## Cd2MnOsO6 (P21/m)
r2SCAN results
crystallographic density D_x: 8.36 g/cm³
energy above the convex hull of competing phases: 69 meV per atom
cohesive energy E_c: 4.46 eV atom⁻¹